GFN1-xTB (tight binding) predicts that Ga₄N₃P [#44] has a cell volume per atom of 15.4 Å³ per atom.
optB88-vdW predicts that W3VS7Se [P3m1] has a magnetic moment per atom of 0.06 μB per atom.
DFT-PBEsol predicts that Mg₇PbSe₆Te₂ [#38] (uniaxial strain ∥ [001]: +1.2%) has an electron effective mass of 0.56 m0.
optB88-vdW predicts that ordered ZnS₀.₅Se₀.₅ [#46] has a cell volume per atom of 21.5 Å³ per atom.